DFT results

Li2MnTeO6 (R3, rhombohedral) by r2SCAN → lattice parameter a 4.980 angstrom, c 13.09 angstrom
CdZn2Te3 (P3m1, trigonal), I_Te defect (site 1 of 6), 1-in-18 replacement by r2SCAN → lattice parameter a 4.453 angstrom, c 21.85 angstrom, average distance from the impurity site to the 4 nearest atoms 2.931 angstrom, relative change in volume per atom 1.823 %
ordered Sn0.8Ge0.2S0.8Se1.2 (P1, triclinic), Al_Sn defect (site 4 of 4), 1-in-8 replacement by r2SCAN+D3(BJ) → lattice parameter a 3.651 angstrom, unit cell dimension b 8.898 angstrom, c 11.55 angstrom, average distance from the impurity site to the 6 nearest atoms 2.542 angstrom, relative change in volume per atom -1.730 %
B1 ScS, Se_S defect, 1-in-16 replacement by r2SCAN → lattice parameter a 5.227 angstrom, average distance from the impurity site to the 6 nearest atoms 2.722 angstrom, relative change in volume per atom 0.995 %
MnFe5Ni (R3m, rhombohedral) by r2SCAN → lattice parameter a 2.558 angstrom, c 44.20 angstrom
Ni8Ga2Sb, (001)-oriented film, around 11 Å in thickness, indices relative to the ordered structure's axes by PBEsol → lattice parameter a 3.667 angstrom, unit cell dimension b 12.82 angstrom, mean nearest-neighbour distance 2.428 angstrom, distance between the outermost atomic planes 10.08 angstrom
Sc8B15C (P-6m2, hexagonal) by r2SCAN → lattice parameter a 6.232 angstrom, c 7.061 angstrom
δ-MoN (P6_3mc, hexagonal), Mn_Mo defect (site 1 of 2), 1-in-16 replacement by r2SCAN → lattice parameter a 5.720 angstrom, c 5.607 angstrom, average distance from the impurity site to the 6 nearest atoms 2.124 angstrom, relative change in volume per atom -1.139 %